According to r2SCAN+D4, Bi1 Br3 (Immm, orthorhombic) (remark: or more) has a heaviest principal electron mass of 50 m0.

At the r2SCAN level, N4 Si2 W1 (P63/mmc, hexagonal) (remark: or more) shows a heaviest principal electron mass of 50 m0.